First-principles data

beta-Ga2O3 (space group C2/m), C on O's site, threefold (two tetrahedral Ga neighbors) O site, charge -1, 1 unpaired electron, no free-carrier scattering, 1e20 defects/cm³
functional: r²SCAN + T-matrix and Boltzmann transport
remark: this method missed its lab check on dopants that give free carriers; the defect's scattering is probably a little low; leaves out scattering by the defect's spin or reorientation
average inverse relaxation time for phonon-defect scattering at 1.5 THz: 0.33 ns⁻¹
average inverse relaxation time for phonon-defect scattering at 2 THz: 1.4 ns⁻¹
average inverse relaxation time for phonon-defect scattering at 3 THz: 12 ns⁻¹
average inverse relaxation time for phonon-defect scattering at 4 THz: 38 ns⁻¹
average inverse relaxation time for phonon-defect scattering at 6 THz: 37 ns⁻¹

GaInZnO4 (space group R3m, no. 160), oxygen vacancies, ordered structure, O site coordinated by 1 Ga and 3 Zn, neutral charge state, defect concentration 1×10²⁰ cm⁻³
functional: PBEsol (partly with r²SCAN force constants) + T-matrix and Boltzmann transport
remark: the same calculation in r2SCAN missed its lab check; the real, disordered material conducts heat much less well; a lower structure may have been missed; this charge state may not be the stable one
average inverse relaxation time for phonon-defect scattering at 0.5 THz: 0.042 ns⁻¹
average inverse relaxation time for phonon-defect scattering at 1 THz: 0.91 ns⁻¹
average inverse relaxation time for phonon-defect scattering at 1.5 THz: 8.3 ns⁻¹
average inverse relaxation time for phonon-defect scattering at 2 THz: 72 ns⁻¹

wurtzite GaN, Ni_i defect, charge state 0, 1×10²⁰ defects per cm³
functional: PBEsol (partly with r²SCAN force constants) + T-matrix and Boltzmann transport
remark: the same calculation in r2SCAN missed its lab check; rough, as an atom is too loosely held to be harmonic
average inverse relaxation time for phonon-defect scattering at 1 THz: 3.9 ns⁻¹
average inverse relaxation time for phonon-defect scattering at 1.5 THz: 4.2 ns⁻¹
average inverse relaxation time for phonon-defect scattering at 2 THz: 9.0 ns⁻¹
average inverse relaxation time for phonon-defect scattering at 3 THz: 52 ns⁻¹
average inverse relaxation time for phonon-defect scattering at 4 THz: 64 ns⁻¹
average inverse relaxation time for phonon-defect scattering at 6 THz: 72 ns⁻¹

B3 AlSb, Ta_Al defect, 1×10^20 uncharged defects per cm³, each with 2 unpaired electrons
functional: r²SCAN + T-matrix and Boltzmann transport
remark: this method missed its lab check; leaves out scattering by the defect's spin or reorientation
average inverse relaxation time for phonon-defect scattering at 0.5 THz: 0.17 ns⁻¹
average inverse relaxation time for phonon-defect scattering at 1 THz: 5.3 ns⁻¹
average inverse relaxation time for phonon-defect scattering at 1.5 THz: 120 ns⁻¹
average inverse relaxation time for phonon-defect scattering at 2 THz: 70 ns⁻¹
average inverse relaxation time for phonon-defect scattering at 3 THz: 41 ns⁻¹

monoclinic ZrO2, Fe_Zr defect, 1 × 10^20 defects per cm^3, each with charge -1 and 5 unpaired electrons, no phonon scattering by free carriers
functional: r²SCAN + T-matrix and Boltzmann transport
remark: this method missed its lab check on dopants that give free carriers; the defect's scattering is probably a little low; leaves out scattering by the defect's spin or reorientation; the host's anharmonic force constants fit less well than usual
average inverse relaxation time for phonon-defect scattering at 1.5 THz: 4.1 ns⁻¹
average inverse relaxation time for phonon-defect scattering at 2 THz: 19 ns⁻¹
average inverse relaxation time for phonon-defect scattering at 3 THz: 81 ns⁻¹
average inverse relaxation time for phonon-defect scattering at 4 THz: 63 ns⁻¹
average inverse relaxation time for phonon-defect scattering at 6 THz: 65 ns⁻¹
average inverse relaxation time for phonon-defect scattering at 8 THz: 81 ns⁻¹